Computed values

Task: estimate the r2SCAN+rVV10 result for In2 Mn1 S3 Se1 [P1, triclinic].
Answer: mean vibrational wavenumber of the Mn sublattice 163 1/cm, mean vibrational wavenumber of the In sublattice 124 1/cm, mean vibrational wavenumber of the Se sublattice 146 1/cm and mean vibrational wavenumber of the S sublattice 243 1/cm